First-principles data

(010) monoclinic Cu6NiPt surface in C2/m, No. 12, 7.3-Å-thick slab by PBEsol → surface energy 2.0 J/m2
NiCuSb2 in P-3m1, (10-10) surface, 3.5 Å film by LDA → surface energy 0.8 J/m2
(001) tetragonal Al4CoGe2Y2 surface in I4/mmm, No. 139, 9.7-Å-thick slab by HSE06 (remark: doubtful: it includes the strain energy of another functional's geometry) → surface energy 1.0 J/m2
TaN in I41md, (110) surface, 13.3 Å film by HSE06 → surface energy 3.3 J/m2
(10-10) trigonal CsKNaP surface in P-3m1, No. 164, 9.0-Å-thick slab by LDA → surface energy 0.4 J/m2
InSbSnS in R3m, (11-20) surface, 7.1 Å film by HISS+SOC (remark: doubtful: it includes the strain energy of another functional's geometry) → surface energy 0.2 J/m2
HfZr2Cu in P4/mmm, (110) surface, 11.1 Å film by HSE06 (remark: doubtful: it includes the strain energy of another functional's geometry) → surface energy 1.8 J/m2
(100) monoclinic BiBrMgS2 surface in C2/m, No. 12, 18.9-Å-thick slab by PBEsol → surface energy 0.4 J/m2